## Pt₁₀NiPd (No. 10)
DFT-PBEsol results
electronic density of states near the Fermi level (within about 0.4 eV): 1.143 states/eV per atom
spin polarization around the Fermi energy: -4.01 %
maximum site-projected spin moment: 0.366 μ_B

## NaHg (No. 51), at 4 GPa, starting from the Cmcm structure
DFT (LDA) results
electronic density of states near the Fermi level (within about 0.4 eV): 0.370 states/eV per atom